Simulation summary

Crystal & System & Theory & Remark & C–H bond length [Å] & d_C-C [Å] \\
\hline
trimethylsilylated α-cristobalite SiO$_2$(101) (2.4 OSiMe3/nm², 2.4 OH/nm²) & C atom (in a molecule with no bond to the surface; bonded to 3 H and C; 3.3 Å above the adsorbate-free surface's top heavy atom) of intact adsorbed acetylacetone (enol), θ = 0.61 nm⁻² & r²SCAN+rVV10 & one of several forms of this termination; at best metastable, as a reacted form is lower & 1.09 & 1.48 \\